Simulation summary

Compound, Symmetry, Case, lab value, Theory, Remark, Result
trigonal Cu3Hg2Ti, P-3m1, -, -, r2SCAN+SOC, -, density of states within about 0.2 eV of the Fermi level 0.600 states/eV per atom
rhombohedral TlLaS2, R3m, -, -, GGA-PBEsol, without LO-TO splitting, highest zone-center phonon frequency 239 cm⁻¹
TaSn3S5Te2Se, Pm, -, -, r2SCAN+rVV10, -, mean distance from Se to its 3 nearest neighbours 2.703 Å; mean distance from Te to its 3 nearest neighbours 2.887 Å
cubic Sc2CaO4, Fd-3m, -, -, r2SCAN+D3(BJ), -, mean electronic relative permittivity 3.785; long-wavelength refractive index (mean over directions) 1.946; birefringence (extraordinary less ordinary index) 0.000
RbK3Na4S4, I4mm, +3.6% shear strain between [100] and [001], -, r²SCAN, -, energy relative to the unstrained cell 1.287 meV/atom; shear stress 0.436 GPa
orthorhombic CsNO2, Imm2, -, "CsNO2 (cubic, Pm-3m): density = 3.5 g/cm³", HSE, -, density 2.869 g/cm³; mean distance to the nearest neighbour 1.728 Å; lattice constant a 4.707 Å; lattice constant b 6.211 Å; lattice constant c 7.082 Å; mean distance from the Cs site to its 7 nearest neighbours 3.208 Å
rhombohedral Al3CoTa2, R-3m, -, -, HSE, -, lowest optical phonon at the zone centre (negative if imaginary) 113.2 cm⁻¹
CoSb2-type IrN2, -, +2.4% biaxial strain in the (010) plane, -, HSE, without LO-TO splitting, highest zone-center phonon frequency 909 cm⁻¹